crystal & space group & method & result \\
\hline
K$_{2}$CsBS$_{3}$ & Pmmn, orthorhombic & r2SCAN+rVV10 shifted to the HSE06 gap & refractive index at long wavelengths 1.83; electronic permittivity 3.34; refractive index at 589 nm 1.88; birefringence at long wavelengths 0.180; birefringence at 589 nm 0.215; Abbe number 20 \\
SnScCuS$_{3}$ & P2$_{1}$/m, monoclinic & r2SCAN shifted to the HSE06 gap & refractive index at long wavelengths 3.01; electronic permittivity 9.05; refractive index at 589 nm 3.44; birefringence at long wavelengths 0.090; birefringence at 589 nm 0.135; onset of direct absorption at 1 per μm 2.29 eV \\
Li4Co5SnO12 & C2/m & r2SCAN+U shifted to the HSE06 gap & refractive index at long wavelengths 2.28; electronic permittivity 5.18; refractive index at 589 nm 2.43; birefringence at long wavelengths 0.311; birefringence at 589 nm 0.395; Abbe number 8.1 \\
Ba4OSe2S & Imma & r2SCAN+rVV10 shifted to the HSE06 gap & refractive index at long wavelengths 2.15; electronic permittivity 4.64; refractive index at 589 nm 2.27; birefringence at long wavelengths 0.016; birefringence at 589 nm 0.025; onset of direct absorption at 1 per μm 2.90 eV \\
PtNa$_{6}$As$_{2}$ & R$\bar{3}$m, rhombohedral & r2SCAN shifted to the HSE06 gap & refractive index at long wavelengths 2.97; electronic permittivity 8.82; refractive index at 589 nm 3.08; birefringence at long wavelengths 0.778; birefringence at 589 nm 0.703; onset of direct absorption at 1 per μm 0.94 eV \\
Ti$_{3}$MgLa$_{2}$Ca$_{2}$O$_{12}$ & P1, triclinic & r2SCAN shifted to the HSE06 gap & refractive index at long wavelengths 2.16; electronic permittivity 4.67; refractive index at 589 nm 2.23; birefringence at long wavelengths 0.026; birefringence at 589 nm 0.028; Abbe number 25 \\
YbCsI$_{3}$ & Pnma, orthorhombic & r2SCAN shifted to the HSE06 gap + SOC & refractive index at long wavelengths 1.85; electronic permittivity 3.40; refractive index at 589 nm 1.90; birefringence at long wavelengths 0.009; birefringence at 589 nm 0.013; Abbe number 15 \\
Mg$_{7}$Sr$_{6}$H$_{26}$ & C2/m, monoclinic & r2SCAN shifted to the HSE06 gap & refractive index at long wavelengths 1.93; electronic permittivity 3.74; refractive index at 589 nm 2.00; birefringence at long wavelengths 0.013; birefringence at 589 nm 0.015; Abbe number 20 \\